Computed values

According to transition-state theory on rev-vdW-DF2//r2SCAN+rVV10, the reaction O-H* + Hf(MeCp)2Me(OMe) → O-Hf(MeCp)2(OMe)* + CH4 (Hf(MeCp)2Me(OMe) = methoxo(methyl)bis(methylcyclopentadienyl)hafnium) at a full inhibitor layer of bis(dimethylamino)dimethylsilane (bound by SiMe2(NMe2)2 + H* → SiC4H12N* + C2H7N; 1.7 per nm²) on amorphous HfO2 with 6.7 OH per nm² (1.19 nm² cell, gas at 10 Pa) (remark: not checked against measurements; a surface atom is drawn up, over an unknown barrier; an unconfirmed saddle; one patch of a glass that a learned potential made; with estimated vibrations) has a log10 of the rate constant of the reaction from the adsorbed state in s⁻¹ (250 °C) of -9.3.
At the HSE06 hybrid DFT level, the Cr–Al complex (Cr_{i}–Al_{Si}) in c-silicon (charge +1, spin 2, about Cs symmetry, nucleus: Si with 3 Si at 2.35 to 2.37 Å, 1 Al at 2.55 Å and 1 Cr at 2.65 Å, 2.65 Å from the atom with the most spin, mean of 2 alike) (remark: the isotropic part lacks core polarization) shows an isotropic ²⁹Si hyperfine coupling a of 8.00 MHz and an axial ²⁹Si hyperfine coupling b (A∥ = a + 2b) of 2.33 MHz.
According to HISS, O at an interstitial site in amorphous In-Ga-Zn oxide (In:Ga:Zn = 4:1:1 at. ratio) (E_F at the CBM, referenced to ½O2) (remark: a learned potential made the glass; not checked against measurements, and a related check on crystals missed) has a standard deviation over sites of the formation energy (charge 0) of 0.29 eV and a standard deviation over sites of the formation energy (charge -2) of 0.46 eV.
At the PBE0-D3(BJ)/SMD//B3LYP-D4 level, the breaking of the Sc-O bond in a cluster model of Sc2O3, Sc(OH)F(H2O)-OSc(OH)2(H2O), on reaction with OH⁻ in the aqueous phase (microsolvated by 3 additional H2O, c(etchant) = 1 mol/L, bond hydrolysis) (remark: this method missed its lab check; the metal has fewer neighbors than in many solids, so may react far more easily than its film; the metal may hold too few waters; ωB97M-V's barriers on metals are below measured ones; forms with a further bridge, which can be much lower, were left out) shows a Gibbs energy barrier at 25 °C (largest rise from the reactants or any minimum reached first) of 37.4 kJ/mol and a log10 of the Eyring rate per bond in s⁻¹ (25 °C, 1 mol/L of etchant) of 6.2.
At the transition-state theory on optB88-vdW//r2SCAN+rVV10 level, isopropoxodimethylaluminium adsorbed on a full inhibitor layer of (dimethylamino)trimethylsilane (bound by SiMe3(NMe2) → SiC5H14N* + ½ H2; 1.9 per nm²) on bare Ru(0001) (1.57 nm² cell) (remark: not checked against measurements; the inhibitors move aside, over an unknown barrier; with estimated vibrations) shows a Arrhenius activation energy of molecular desorption (250 °C) of 1.13 eV, a log10 of the rate constant of molecular desorption in s⁻¹ (150 °C) of 6.1, a log10 of the rate constant of molecular desorption in s⁻¹ (250 °C) of 8.7 and a log10 of the rate constant of molecular desorption in s⁻¹ (350 °C) of 10.5.
At the PBEsol (partly with r2SCAN force constants) + T-matrix and Boltzmann transport level, Cu on Si's site in 3C-SiC (space group F-43m) (neutral, 3 unpaired electrons, 1e20 defects/cm³) (remark: the same calculation in r2SCAN missed its lab check; leaves out scattering by the defect's spin or reorientation; from a small supercell, whose images affect the defect strongly) shows a mean phonon-defect scattering rate from the force-constant change alone (2 THz) of 0.11 ns⁻¹, a mean phonon-defect scattering rate from the force-constant change alone (3 THz) of 0.59 ns⁻¹, a mean phonon-defect scattering rate from the force-constant change alone (4 THz) of 2.1 ns⁻¹, a mean phonon-defect scattering rate from the force-constant change alone (6 THz) of 23 ns⁻¹, a mean phonon-defect scattering rate from the force-constant change alone (8 THz) of 120 ns⁻¹ and a mean phonon-defect scattering rate from the force-constant change alone (12 THz) of 90 ns⁻¹.
At the one-shot HSE06 on r2SCAN+rVV10 orbitals and geometries level, a free-standing (001) film of 7 cation layers cut from θ (C2/m) Al2O3 (indexed on a 11.8 × 2.9 × 5.6 Å cell, bare) (remark: not checked against measurements; the k-mesh can miss a band edge) shows an electron affinity (from the bulk band edge, face with the higher vacuum level) of 4.46 eV and an electron affinity (from the bulk band edge, face with the lower vacuum level) of 2.69 eV.
According to harmonic transition-state theory on r2SCAN+rVV10//rev-vdW-DF2, the reaction TiCl4* + Al* → TiCl3* + AlCl* on Al-terminated Al3Ti(110) (remark: the same calculation in rev-vdW-DF2 missed its lab check on barriers; may include the slab's own magnetism) has a log10 of the backward rate constant in s⁻¹ (300 °C, per site at unit coverages) of 5.1.
At the PBEsol on r2SCAN geometries level, iron on a zinc site at an I2-type (0001) stacking fault in zinc(II) oxide (space group P6_3mc, #186) (q = +1) (remark: not checked against measurements) shows a segregation energy (on the site nearest the fault plane, negative if bound, from the side of the polar fault on which the guest's energy is lower) of 0.102 eV and a segregation energy (on the lowest site near the fault, negative if bound, from the side of the polar fault on which the guest's energy is lower) of 0.009 eV.
According to HSE06 + Boltzmann transport with a constant mean free path, Cu2SrAs2 (space group I4/mmm, #139) (r2SCAN-relaxed structure) (remark: not checked against measurements) has a transverse orbital magnetoresistance Δρ/ρ (averaged over three axes, with field times mean free path at 100 T nm) of 0.80 %, a transverse orbital magnetoresistance Δρ/ρ (averaged over three axes, with field times mean free path at 1000 T nm) of 27 %, a longitudinal orbital magnetoresistance Δρ/ρ (averaged over three axes, with field times mean free path at 100 T nm) of 0.26 % and a longitudinal orbital magnetoresistance Δρ/ρ (averaged over three axes, with field times mean free path at 1000 T nm) of 7.5 %.
At the HSE06 hybrid DFT level, O-site Te (TeO) in monoclinic gallium(III) oxide (oxygen site having 3 gallium neighbours, mean distance 1.91 Å, excess of spin-up over spin-down worth 1 μB at charge +5 and 0 μB at charge +4) (remark: it has rearranged away from the named sites; one charge is never the lowest (negative U); the same atoms are lower as another defect; an unsure charge correction; such energies were too low in their lab check) shows a vertical emission energy if radiative (electron capture at charge +5) of 1.83 eV.
According to r2SCAN+SOC + a Boltzmann size-effect model, Al5Ni2Zr (space group I4/mmm, #139) (monocrystalline, zero surface specularity, mean over crystallographic orientations) (remark: not checked against measurements; its bulk resistivity comes from a calculation that missed its lab check) has a thin-film resistivity at 295 K (5 nm thick) of 37.1 μΩ cm, a thin-film resistivity at 295 K (10 nm thick) of 27.1 μΩ cm, a thin-film resistivity at 295 K (20 nm thick) of 21.6 μΩ cm and a thin-film resistivity at 295 K (50 nm thick) of 18.2 μΩ cm.